DFT results

Free holes in Ba<sub>3</sub>SrMg<sub>2</sub>Si<sub>4</sub>O<sub>14</sub> (space group Cm, #8) was studied in HSE06 + spin-orbit coupling (remark: The holes are so heavy that they may hop rather than move in bands, which the calculation assumes), where its S at carrier concentration 1e+18 cm⁻³ and T = 600 K equals 818 uV/K, its S at carrier concentration 1e+19 cm⁻³ and T = 600 K equals 620 uV/K, its S at carrier concentration 1e+20 cm⁻³ and T = 600 K equals 421 uV/K and its S at carrier concentration 1e+21 cm⁻³ and T = 600 K equals 224 uV/K.
Free holes in SrCdBi<sub>2</sub> (space group I4/mmm, #139) was studied in HSE06 + spin-orbit coupling, where its S at carrier concentration 1e+18 cm⁻³ and T = 600 K equals -91 uV/K, its S at carrier concentration 1e+19 cm⁻³ and T = 600 K equals -90 uV/K, its S at carrier concentration 1e+20 cm⁻³ and T = 600 K equals -76 uV/K and its S at carrier concentration 1e+21 cm⁻³ and T = 600 K equals 53 uV/K.
Within r²SCAN + spin-orbit coupling, electrons in Tb2MgGe2 (space group P4/mbm) (remark: The undoped crystal's own electrons and holes change the coefficient by 10 μV/K or more up to 10²¹ per cm³ at 300 K, up to 10²¹ at 600 K and up to 10²¹ at 900 K, and the second set's often at heavier doping and lower temperature too. Those values, of which some even have their sign reversed, hang on the overlap, and on giving electrons and holes the same relaxation time. r2SCAN can close a real gap. In the DFT code and without spin-orbit coupling, HSE06 gives these bands no gap) is found to have a S at carrier concentration 1e+18 cm⁻³ and T = 600 K of 5 uV/K, a S at carrier concentration 1e+19 cm⁻³ and T = 600 K of 5 uV/K, a S at carrier concentration 1e+20 cm⁻³ and T = 600 K of 5 uV/K and a S at carrier concentration 1e+21 cm⁻³ and T = 600 K of 5 uV/K.
Within HSE06 + spin-orbit coupling, mobile electrons in BiSbTe<sub>2</sub>S (space group R3m, #160) is found to have a S at carrier concentration 1e+18 cm⁻³ and T = 600 K of -93 uV/K, a S at carrier concentration 1e+19 cm⁻³ and T = 600 K of -145 uV/K and a S at carrier concentration 1e+20 cm⁻³ and T = 600 K of -77 uV/K.
Within HSE06 + spin-orbit coupling, electrons in ZnScRhO4 (space group Imma) is found to have a S at carrier concentration 1e+18 cm⁻³ and T = 600 K of -518 uV/K, a S at carrier concentration 1e+19 cm⁻³ and T = 600 K of -322 uV/K, a S at carrier concentration 1e+20 cm⁻³ and T = 600 K of -147 uV/K and a S at carrier concentration 1e+21 cm⁻³ and T = 600 K of -88 uV/K.
Within r²SCAN + spin-orbit coupling, holes in CaSn2O5 (space group P-1) is found to have a S at carrier concentration 1e+18 cm⁻³ and T = 600 K of 811 uV/K, a S at carrier concentration 1e+19 cm⁻³ and T = 600 K of 612 uV/K, a S at carrier concentration 1e+20 cm⁻³ and T = 600 K of 414 uV/K and a S at carrier concentration 1e+21 cm⁻³ and T = 600 K of 217 uV/K.
Within r²SCAN + spin-orbit coupling, mobile electrons in PON (phosphoryl nitride) (space group Cc, #9) is found to have a S at carrier concentration 1e+18 cm⁻³ and T = 600 K of -602 uV/K, a S at carrier concentration 1e+19 cm⁻³ and T = 600 K of -405 uV/K, a S at carrier concentration 1e+20 cm⁻³ and T = 600 K of -216 uV/K and a S at carrier concentration 1e+21 cm⁻³ and T = 600 K of -82 uV/K.
Mobile electrons in GeAs<sub>4</sub>Se<sub>8</sub> (space group F-43m, #216) was studied in r²SCAN + spin-orbit coupling (remark: The undoped crystal's own electrons and holes change the coefficient by 10 μV/K or more up to 10¹⁸ per cm³ at 600 K and up to 10¹⁹ at 900 K, and the second set's often at heavier doping and lower temperature too. Those values hang on the gap, and on giving electrons and holes the same relaxation time. r2SCAN usually makes a gap too narrow. HSE06 gives these bands a gap of 0.85 eV), where its S at carrier concentration 1e+18 cm⁻³ and T = 600 K equals -433 uV/K, its S at carrier concentration 1e+19 cm⁻³ and T = 600 K equals -315 uV/K, its S at carrier concentration 1e+20 cm⁻³ and T = 600 K equals -146 uV/K and its S at carrier concentration 1e+21 cm⁻³ and T = 600 K equals -38 uV/K.
Within HSE06 + spin-orbit coupling, mobile electrons in double perovskite Ba<sub>2</sub>ZnMoO<sub>6</sub> is found to have a S at carrier concentration 1e+18 cm⁻³ and T = 600 K of -734 uV/K, a S at carrier concentration 1e+19 cm⁻³ and T = 600 K of -536 uV/K, a S at carrier concentration 1e+20 cm⁻³ and T = 600 K of -339 uV/K and a S at carrier concentration 1e+21 cm⁻³ and T = 600 K of -154 uV/K.
Within r²SCAN + spin-orbit coupling, mobile electrons in BaCuScTeSe<sub>2</sub> (space group Cmcm, #63) (remark: The undoped crystal's own electrons and holes change the coefficient by 10 μV/K or more up to 10¹⁸ per cm³ at 600 K and up to 10¹⁹ at 900 K, and the second set's often at heavier doping and lower temperature too. Those values, of which some even have their sign reversed, hang on the gap, and on giving electrons and holes the same relaxation time. r2SCAN usually makes a gap too narrow. HSE06 gives these bands a gap of 0.93 eV) is found to have a S at carrier concentration 1e+18 cm⁻³ and T = 600 K of -366 uV/K, a S at carrier concentration 1e+19 cm⁻³ and T = 600 K of -376 uV/K, a S at carrier concentration 1e+20 cm⁻³ and T = 600 K of -192 uV/K and a S at carrier concentration 1e+21 cm⁻³ and T = 600 K of -64 uV/K.
Within r²SCAN + spin-orbit coupling, mobile electrons in SrCaGaGeN (space group P2<sub>1</sub>/m, #11) (remark: The undoped crystal's own electrons and holes change the coefficient by 10 μV/K or more up to 10¹⁸ per cm³ at 300 K, up to 10²⁰ at 600 K and up to 10²⁰ at 900 K, and the second set's often at heavier doping and lower temperature too. Those values, of which some even have their sign reversed, hang on the gap, and on giving electrons and holes the same relaxation time. r2SCAN usually makes a gap too narrow. HSE06 gives these bands a gap of 0.49 eV) is found to have a S at carrier concentration 1e+18 cm⁻³ and T = 600 K of 108 uV/K, a S at carrier concentration 1e+19 cm⁻³ and T = 600 K of -6 uV/K, a S at carrier concentration 1e+20 cm⁻³ and T = 600 K of -226 uV/K and a S at carrier concentration 1e+21 cm⁻³ and T = 600 K of -82 uV/K.
Mobile electrons in CaAgBi (space group P6<sub>3</sub>/mmc, #194) was studied in r²SCAN + spin-orbit coupling (remark: The undoped crystal's own electrons and holes change the coefficient by 10 μV/K or more up to 10²⁰ per cm³ at 300 K, up to 10²¹ at 600 K and up to 10²¹ at 900 K, and the second set's often at heavier doping and lower temperature too. Those values hang on the overlap, and on giving electrons and holes the same relaxation time. r2SCAN can close a real gap. HSE06 gives these bands no gap), where its S at carrier concentration 1e+18 cm⁻³ and T = 600 K equals -60 uV/K, its S at carrier concentration 1e+19 cm⁻³ and T = 600 K equals -61 uV/K, its S at carrier concentration 1e+20 cm⁻³ and T = 600 K equals -65 uV/K and its S at carrier concentration 1e+21 cm⁻³ and T = 600 K equals -58 uV/K.
Within r²SCAN + spin-orbit coupling, mobile electrons in tri-alpha-PbO2-type zinc tantalate is found to have a S at carrier concentration 1e+18 cm⁻³ and T = 600 K of -696 uV/K, a S at carrier concentration 1e+19 cm⁻³ and T = 600 K of -498 uV/K, a S at carrier concentration 1e+20 cm⁻³ and T = 600 K of -301 uV/K and a S at carrier concentration 1e+21 cm⁻³ and T = 600 K of -123 uV/K.
Holes in LuAlO3 (space group Pnma) was studied in r²SCAN + spin-orbit coupling (remark: The holes are so heavy that they may hop rather than move in bands, which the calculation assumes), where its S at carrier concentration 1e+18 cm⁻³ and T = 600 K equals 863 uV/K, its S at carrier concentration 1e+19 cm⁻³ and T = 600 K equals 665 uV/K, its S at carrier concentration 1e+20 cm⁻³ and T = 600 K equals 467 uV/K and its S at carrier concentration 1e+21 cm⁻³ and T = 600 K equals 271 uV/K.
Free holes in ZrS<sub>2</sub> (zirconium(IV) sulfide) (space group R-3m, #166) was studied in r²SCAN + spin-orbit coupling (remark: The undoped crystal's own electrons and holes change the coefficient by 10 μV/K or more up to 10¹⁸ per cm³ at 900 K, and the second set's often at heavier doping and lower temperature too. Those values hang on the gap, and on giving electrons and holes the same relaxation time. r2SCAN usually makes a gap too narrow. HSE06 gives these bands a gap of 1.58 eV), where its S at carrier concentration 1e+18 cm⁻³ and T = 600 K equals 675 uV/K, its S at carrier concentration 1e+19 cm⁻³ and T = 600 K equals 477 uV/K, its S at carrier concentration 1e+20 cm⁻³ and T = 600 K equals 280 uV/K and its S at carrier concentration 1e+21 cm⁻³ and T = 600 K equals 108 uV/K.
Mobile electrons in cubic silicon diarsenide was studied in HSE06 + spin-orbit coupling, where its S at carrier concentration 1e+18 cm⁻³ and T = 600 K equals 11 uV/K, its S at carrier concentration 1e+19 cm⁻³ and T = 600 K equals 11 uV/K, its S at carrier concentration 1e+20 cm⁻³ and T = 600 K equals 11 uV/K and its S at carrier concentration 1e+21 cm⁻³ and T = 600 K equals 3 uV/K.